First-principles data

Cd3HgTe4(11-20) slab (P3m1, #156), 6.9 Å film; DFT (PBEsol); electron affinity: 3.77 eV
Y2ZrRh3(10-10) slab (P-3m1, #164), 16.3 Å film; DFT (r2SCAN); mean distance to the nearest neighbour: 2.791 Å; distance between the film's outermost nuclei: 15.19 Å; shortest distance between two atoms: 2.673 Å
Sr3Cr2O8(100) slab (C2, #5), 8.6 Å film; DFT (r2SCAN); mean distance to the nearest neighbour: 1.872 Å; distance between the film's outermost nuclei: 9.639 Å; shortest distance between two atoms: 1.602 Å
gallium nitride (GaN), chlorine-on-nitrogen substitution (Cl_{N}), 12.5% Cl; DFT (r2SCAN); lattice constant a: 3.280 Å; lattice constant c: 5.404 Å; mean distance from the doped site to its 4 nearest neighbours: 2.475 Å; change in volume per atom: 10.75 %